RPBE//r²SCAN+rVV10 predicts that the reaction 1/2 S2(g) → S(surface) on S adsorbed on clean Al(100), coverage 12.6 nm⁻² (lateral cell area of 1.27 nm²) (remark: r2SCAN+rVV10 missed its lab check; a rebuilt layer, which a real surface needn't reach) has a mean reaction energy (from zero up to this coverage) of -2.12 eV and a mean reaction energy (from 9.4 per nm² up to this coverage) of -2.30 eV.
HSE06 on r²SCAN geometries predicts that a Ga atom (bonded to 4 O; 2.67 Å from the defect) at an O vacancy holding one H (charge +1; as H on metal; the missing O was bonded to 1 In and 2 Ga; nearest metals Ga at 1.7 Å, In at 2.2 Å, Ga at 2.8 Å, Ga at 3.0 Å and Ga at 3.3 Å) in a-InGaO (In:Ga = 1:5) (remark: such values missed their lab check; a learned potential made the glass; includes a lasting rearrangement of the glass) has a quadrupole coupling C_Q of ⁷¹Ga of 14.2 MHz.
harmonic transition-state theory on r²SCAN+rVV10//rev-vdW-DF2 gives dissociation of adsorbed SiH4 into SiH3* and H* on Si-terminated CoSi2(111) bearing 1.3 ⁱPr-amd per nm² (1.49 nm² cell, iPr-amd: N,N'-diisopropylacetamidinate) (remark: the same calculation in rev-vdW-DF2 missed its lab check on clean surfaces' barriers) a log10 of the forward rate constant in s⁻¹ (200 °C) of 7.7, a log10 of the forward rate constant in s⁻¹ (300 °C) of 8.4, a log10 of the forward rate constant in s⁻¹ (400 °C) of 8.8, a log10 of the backward rate constant in s⁻¹ (300 °C, per site at unit coverages) of -0.4 and a log10 of the reaction probability per collision from the gas (300 °C, if the layer doesn't block it) of -3.6.
ωB97M-V//ωB97X-D3(BJ) gives the gas-phase dissociative electron attachment e⁻ + Ga(OH)(Me-amd)2 → Ga(OH)(Me-amd)⁻ + Me-amd (Me-amd: N,N'-dimethylacetamidinato) (remark: not checked against measurements) a thermochemical threshold energy at 0 K of 2.36 eV.
DFT (r2SCAN) gives Cd substituting for Ga at the Ga core of a 90° Shockley partial in gallium arsenide (GaAs) [No. 216] (Burgers vector 1/6⟨112⟩, line along ⟨110⟩, glide plane (111), core structure: glide set, with the double-period reconstruction, one defect per 16.0 Å of line) a distance from Cd to its nearest atom (at the core, charge +1) of 2.59 Å, a Löwdin charge of Cd (at the core, charge +1) of 1.26 e, a distance of its best site from the core's centre (charge +1) of 2.6 Å and an excess Voronoi volume of its best site in the clean core (charge +1) of 3.8 %.
r²SCAN (VASP) gives Ca solute atom at an Cd lattice site near the I2 SF on (0001) of cadmium selenide (CdSe) [No. 186] (q = 0) a relaxation volume (far from the fault) of 11.9 Å³.
HSE06 at r²SCAN's lattice gives B on Mg's site next to Na on Mg's site in MgO [Fm-3m] (charge -1, Cs symmetry) a mean distance from B to 2 O neighbours (for the defect's B) of 1.516 Å and a mean distance from Na to 5 O neighbours (for the defect's Na) of 2.182 Å.
r²SCAN on r²SCAN+rVV10 geometries gives 2H-MoSe2:V (P63/mmc, [V] = 6.7×10²⁰ cm⁻³, 4.17% of Mo sites) (neutral dopants periodically arranged in the layered bulk, cell fixed to the undoped r2SCAN+rVV10 one, spin-orbit interaction omitted) (remark: not checked against measurements) a Fermi level below the valence band edge (undoped host with as many holes in rigid bands) of 0.287 eV and a density of states at the Fermi level (undoped host with as many holes in rigid bands) of 3.8e+21 per eV per cm³.
r²SCAN with half a core hole predicts that an O atom (neighbours Ga at 1.84 Å (which has 4 O), Zn at 2.02 Å (4 O), In at 2.11 Å (5 O); 3.22 Å from the defect) at an O vacancy (charge +2; the missing O was bonded to 4 Zn; nearest metals Zn at 2.3 Å, Zn at 2.4 Å, Zn at 2.4 Å, Zn at 3.3 Å and Zn at 3.4 Å) in amorphous InGaZnO4 (a-InGaZnO4) (remark: such values missed their lab check; a learned potential made the glass) has a shift of the onset of the O K-edge absorption (relative to the same atom without the defect) of -0.75 eV and a shift of the centroid of the O K-edge absorption (relative to the same atom without the defect) of 0.02 eV.
RPBE ΔSCF on r²SCAN+rVV10 geometries predicts that a Sn atom (bonded to 2 N, and to 2 Si of the surface) of intact adsorbed Sn(NMe2)4 on clean C54-TiSi2(001) slab (adsorbed at an areal density of 0.64/nm²) (remark: not checked against measurements; the thin slab distorts; the surface is metastable, as it has a lower form; partly dissociated, with a bond stretched by over 18%; at best metastable, as a reacted form is lower) has a core-level Sn 3d5/2 binding-energy shift (relative to Sn bonded to 4 N in gaseous Sn(NMe2)4, after adding the adsorbate-free surface's work function) of -1.97 eV.
RPBE//r²SCAN+rVV10 gives the reaction YCl3* + DME(g) → YCl3(DME)* (DME = 1,2-dimethoxyethane) at a top Y atom (originally bonded to 5 O) on bare (111) facet of bixbyite-structured Y2O3 (lateral cell area of 1.94 nm²) (remark: not checked against measurements; a state may be metastable) a reaction energy of the ligand's uptake of 0.25 eV.
r²SCAN-D4 on a saddle from the learned potential OrbMol-v2 gives the gas-phase ligand exchange TiCpCl3 + Zn(C2H5)2 → Ti(C2H5)CpCl2 + Zn(C2H5)Cl (remark: not checked against measurements; DFT didn't confirm this saddle) a transition-state electronic energy relative to the separated reactants (singlet path) of 26.8 kJ/mol.